reaction Rh(acac)3* + O* → Rh(CH3C(O)CHC(CH2)O)(acac)2* + OH* on Rh(211) precovered with 5.6 O per nm², 1.78 nm² cell, acac: acetylacetonate / rev-vdW-DF2 (remark: this method missed its lab check on clean surfaces' barriers; the clean surface's cell may differ in width) / energy of the transition state less that on the clean surface, both relative to the gas 2.16 eV
the reaction Ru(Me-amd)2(CO)2* → Ru(Me-amd)(CO)2* + Me-amd* on Ru(10-15) precovered with 23.6 B per nm², 1.69 nm² cell, Me-amd: N,N'-dimethylacetamidinate / r2SCAN+rVV10//rev-vdW-DF2 (remark: the same calculation in rev-vdW-DF2 missed its lab check on clean surfaces' barriers; the search may have missed a lower arrangement of the layer; the barrier may be too low, as DFT didn't follow the whole path; it binds differently on the clean surface; the clean surface's cell may differ in width) / energy of the transition state less that on the clean surface, both relative to the gas 4.08 eV